DFT results

Q: What does optB88-vdW//rev-vdW-DF2 give for the reaction Ti(HN(CH3)2)(N(CH3)2)Cp(NH)* → Ti(N(CH3)2)Cp(NH)* + HN(CH3)2* on N/Ti-terminated TiN(100) (remark: this method puts whole depositions too far uphill)?
A: The reaction energy (each species adsorbed separately) is -1.46 eV.

Task: estimate the r2SCAN+rVV10 result for the ligand transfer F* + SiCl4 → Cl* + SiFCl3, which hands Cl to a top Mg atom (originally bonded to 5 F) on (110) MgF2 surface (1.58 nm² surface cell) (remark: not checked against measurements; the ligand ends on another atom).
Answer: reaction energy (from the most strongly bound state found to the separated products) 0.94 eV

Task: estimate the r2SCAN+rVV10 result for the etch step ClF3(g) → Cl (on 1 P) + F (on 1 Ga and 1 P) + 2 F (each on 1 Ga), with the surface's Ga-P parted (ClF3 breaking its Cl-F bond) on GaP(110) at zero adsorbate coverage (1.25 nm² surface cell) (remark: not checked against measurements).
Answer: reaction energy (from the separated reactants to the product) -8.12 eV

Task: estimate the rev-vdW-DF2 result for the reaction Zr(N(CH3)2)3(Cp)* → Zr(cyclo[CCHCHCHCH])(N(CH3)2)3* + H* on Si-terminated ZrSi2(021) (axes c < a < b) (remark: this method puts whole depositions too far uphill).
Answer: reaction energy (each species adsorbed separately) -1.14 eV

Task: estimate the RPBE//rev-vdW-DF2 result for the surface reaction SiH3Cl(ads) → SiH3(ads) + Cl(ads) on Co/Si-terminated CoSi(100) initially covered with CO at 3.4 per nm² (surface cell area 1.17 nm²) (remark: not checked against measurements; it may split as it lands).
Answer: reaction energy (each species adsorbed separately) -0.06 eV

Task: estimate the rev-vdW-DF2//r2SCAN+rVV10 result for the etch step *TaOF2 + *F → TaOF3(g) (the Ta is an adatom, and takes F from the terrace) on Ta(110) with 7.3 F per nm² on its terrace (1.23 nm² cell) (remark: not checked against measurements; its electronic state is in doubt).
Answer: reaction energy (to the separated products) 2.81 eV, reaction energy (to the adsorbed products, before desorption) 0.48 eV and reaction energy (to the adsorbed product in its lowest form found) 0.03 eV

Task: estimate the rev-vdW-DF2 result for the surface step MeCp* + O* → cyclo[C(CH2)CHCHCHCH]* + OH* on Rh(100) (remark: not checked against measurements).
Answer: reaction energy (each species adsorbed separately) -0.36 eV

Q: What does HSE06-D3(BJ)//r2SCAN+rVV10 give for the etch step (*NH)(*O)Si(OH)2 + H2O(g) → (*O)Si(OH)3 + *NH2 (H2O breaking the Si-N back bond; once the site has reacted with 1 H2O) on NH2/OH/NH-terminated a-Si2N2O (1.7, 3.4 and 3.4 groups/nm², respectively) (Si center with bond distances of 1.62, 1.63 and 1.66 Å to O and 1.71 Å to N before reaction, 1.71 Å bond cleaved, 1.18 nm² simulation cell) (remark: not checked against measurements; its edge-sharing tetrahedra may be unusually reactive; one patch of a glass that a learned potential made; one site of one small amorphous model; the surface is metastable, as it has a lower form)?
A: The reaction energy (from the separated reactants to the product) is 0.98 eV.

Q: What does RPBE//rev-vdW-DF2 give for the dissociation of adsorbed CH3N(CH3)CH2CH into adsorbed CH3N(CH3)CHCH and H on the Co/Si-terminated CoSi2(110) surface (remark: not checked against measurements)?
A: The reaction energy (each species adsorbed separately) is -0.01 eV.

Task: estimate the rev-vdW-DF2 result for the reaction Si3H8* → SiH3SiHSiH3* + H* on Si-terminated IrSi(011) (axes b < a < c) precovered with 4.4 PF3 per nm² (1.57 nm² cell) (remark: not checked against measurements; an adsorbate has partly split).
Answer: reaction energy (each species adsorbed separately) -0.85 eV

Q: What does rev-vdW-DF2 on r2SCAN+rVV10 geometries give for the reaction Si-O + CH3OH → Si-OCH3 + H-O of one molecule with one Si-O bond in a-La2Si2O7 (at one 1.63 Å bond picked for a low transition state and for a low product, with the attacked Si bonded to 4 O, and the leaving O to 1 Si and 2 La at angles of 100° and 130° to the bond) (remark: the same calculation in r2SCAN+rVV10 missed its lab check on reaction energies; a learned potential made the glass; other bonds change too; the search is unsure in glasses with a metal; includes a lasting rearrangement of the glass)?
A: The reaction energy (from the free gas and the empty glass, negative if favourable) is -0.62 eV.

Task: estimate the rev-vdW-DF2 result for cyclo[CH2CH2CH2CH2CH2]* + * → cyclo[CH2CH2CH2CH2CH]* + H* over Ir(100) (remark: not checked against measurements).
Answer: reaction energy (each species adsorbed separately) -0.41 eV

Task: estimate the r2SCAN+rVV10 result for the reaction Se-Se + HBr → Se-Br + H-Se of one molecule with one Se-Se bond in a-GeSe2 (at one 2.36 Å bond picked as typical, with the attacked Se bonded to 1 Ge and 1 Se, and the leaving Se to 1 Se and 1 Ge at an angle of 101° to the bond) (remark: this method missed its lab check on reaction energies; a learned potential made the glass).
Answer: reaction energy (from the free gas and the empty glass, negative if favourable) 0.32 eV

Q: What does optB88-vdW//rev-vdW-DF2 give for Al(CH3CH(CH2)CH3)(Me-amd)* → Al(CH3CH(CH2)CH3)* + Me-amd* on the Al/Ru-terminated RuAl(110) surface (Me-amd: N,N'-dimethylacetamidinate) (remark: this method puts whole depositions too far uphill)?
A: The reaction energy (each species adsorbed separately) is 0.17 eV.

Q: What does RPBE//r2SCAN+rVV10 give for the etch step (*Si)2(*SiCl)SnCl → the surface without it + SnCl2(g) (SnCl2 leaving, with its neighbour's Cl; Sn in place of the reacting Si atom) on (100) silicon with a 2×1 dimer reconstruction and every dimer atom singly Cl-terminated (1.18 nm² surface cell) (remark: r2SCAN+rVV10 missed its lab check on desorption; for the first to leave a perfect terrace; other bonds change too)?
A: The reaction energy (to the separated products) is 2.81 eV and the desorption energy of the gaseous product is -0.51 eV.

Q: What does optB88-vdW//rev-vdW-DF2 give for the reaction H2* + F* → HF* + H* on Ru/Si-terminated CsCl-type RuSi(110) precovered with 15.4 F per nm² (surface cell area 0.97 nm²) (remark: not checked against measurements; the surface itself rearranges; the layer rearranges into a lower form than its reference; an adsorbed state may be short-lived; the layer has a lower arrangement that the search missed; the search may have missed a lower arrangement of the layer; may include a further rebuilding of the surface; the layer is metastable)?
A: The reaction energy (each species adsorbed separately) is -0.68 eV.